Simulation summary

When HF-adsorbed Si(100) (θ = 0.8 HF/nm², clean starting surface: p(2×2), buckled dimers) (lateral cell area of 1.18 nm²) is calculated with rev-vdW-DF2//r²SCAN+rVV10 (remark: r2SCAN+rVV10 missed its lab check on level shifts), the shift of the vacuum level from the unmodified surface, relative to the potential deep in the slab is 0.12 eV.
When initially bare InP(110), after adsorbing 6.1 HF per nm² (1.47 nm² cell) is calculated with rev-vdW-DF2//r²SCAN+rVV10 (remark: r2SCAN+rVV10 missed its lab check on level shifts), the shift of the vacuum level from the unmodified surface, relative to the potential deep in the slab is 0.53 eV.
We ran RPBE//r²SCAN+rVV10 on initially bare Si0.5Ge0.5(100), with buckled dimers (p(2×2)), after adsorbing 4.9 Br per nm² (lateral cell area of 1.23 nm²) (remark: one random arrangement of the alloy; r2SCAN+rVV10 missed its lab check on level shifts) and found that its shift of the vacuum level from the unmodified surface, relative to the potential deep in the slab is 0.69 eV.
When AlN(0001) (initially 0.75 ML NH2 + 0.25 ML NH3 filling the Al top sites) with 1.0 Br atoms per nm² in place of NH2 (lateral cell area of 1.00 nm²) is calculated with HSE06//r²SCAN+rVV10 (remark: the polar slab has an unscreened field), the shift of the vacuum level from the unmodified surface, relative to the potential deep in the slab is 0.61 eV.
When fluorinated bixbyite In2O3(111) with 3.4 bridging F/nm², after substituting 2 F for each of 3.4 O/nm² (lateral cell area of 1.78 nm²) is calculated with HSE06//r²SCAN+rVV10 (remark: a rebuilt layer, which a real surface needn't reach), the shift of the vacuum level from the unmodified surface, relative to the potential deep in the slab is 0.33 eV.
When initially bare a-HfO2 with 2.5 HF adsorbed per nm² (lateral cell area of 1.20 nm²) is calculated with r²SCAN+rVV10 (remark: a rebuilt layer, which a real surface needn't reach; one patch of a glass that a learned potential made), the shift of the vacuum level from the unmodified surface, relative to the potential deep in the slab is -0.67 eV.
When free-OH-terminated a-SiO2 with 5.5 HCl/nm² adsorbed (rearranged structure) (lateral cell area of 1.45 nm²) is calculated with HSE06//r²SCAN+rVV10 (remark: a rebuilt layer, which a real surface needn't reach; one patch of a glass that a learned potential made), the shift of the vacuum level from the unmodified surface, relative to the potential deep in the slab is 0.30 eV.
We ran RPBE//r²SCAN+rVV10 on GaN(0001) (initially 0.75 ML NH2 + 0.25 ML NH3 filling the Ga top sites) with 2.9 F atoms per nm² in place of NH2 (lateral cell area of 1.05 nm²) (remark: the polar slab has an unscreened field) and found that its shift of the vacuum level from the unmodified surface, relative to the potential deep in the slab is 0.45 eV.
When β-Si3N4(0001) with 6.0 F and 6.0 NH per nm², after replacing 0.7 N per nm² by 3 F each (1.50 nm² cell) is calculated with RPBE//r²SCAN+rVV10 (remark: a rebuilt layer, which a real surface needn't reach), the shift of the vacuum level from the unmodified surface, relative to the potential deep in the slab is 0.21 eV.
We ran HSE06//r²SCAN+rVV10 on a rearranged form of fluorinated rutile TiO2(110), with terminal F and bridging F, after replacing 0.9 O per nm² by 2 F each (lateral cell area of 1.15 nm²) (remark: sensitive to the slab's thickness) and found that its shift of the vacuum level from the unmodified surface, relative to the potential deep in the slab is 0.26 eV.
We ran rev-vdW-DF2//r²SCAN+rVV10 on initially bare α-Al2O3(0001), after adsorbing 2.9 HCl per nm² (1.37 nm² cell) and found that its shift of the vacuum level from the unmodified surface, relative to the potential deep in the slab is 1.92 eV.
We ran RPBE//r²SCAN+rVV10 on initially bare Ge(100), with buckled dimers (p(2×2)), after adsorbing 3.1 F per nm² (1.28 nm² cell) (remark: r2SCAN+rVV10 missed its lab check on level shifts) and found that its shift of the vacuum level from the unmodified surface, relative to the potential deep in the slab is 1.12 eV.
We ran HSE06//r²SCAN+rVV10 on hydroxylated m-ZrO2(-111) (4.5 bridging OH nm⁻²) after exchange of 0.8 OH nm⁻² for F (lateral cell area of 1.33 nm²) and found that its shift of the vacuum level from the unmodified surface, relative to the potential deep in the slab is 0.34 eV.
When initially bare wurtzite-structure ZnO(10-10) in which each of 1.5 O per nm² has been replaced by 2 Cl (lateral cell area of 1.34 nm²) is calculated with RPBE//r²SCAN+rVV10, the shift of the vacuum level from the unmodified surface, relative to the potential deep in the slab is 0.55 eV.
When an otherwise bare Y2O3(111) slab in the bixbyite structure carrying 4.6 adsorbed HF per nm² (lateral cell area of 1.94 nm²) is calculated with rev-vdW-DF2//r²SCAN+rVV10 (remark: a rebuilt layer, which a real surface needn't reach), the shift of the vacuum level from the unmodified surface, relative to the potential deep in the slab is -1.35 eV.
When the initially bare MgO(100) surface at HF coverage of 5.7 nm⁻² (lateral cell area of 1.41 nm²) is calculated with HSE06//r²SCAN+rVV10 (remark: a rebuilt layer, which a real surface needn't reach), the shift of the vacuum level from the unmodified surface, relative to the potential deep in the slab is -0.80 eV.